gallium aluminum oxide (GaAlO3) (R32) was studied in PBEsol, where its a-axis lattice constant equals 4.888 Å, its lattice parameter c equals 26.53 Å, its ρ equals 5.252 g/cm3 and its nearest-neighbor distance averaged over all atoms equals 1.887 Å.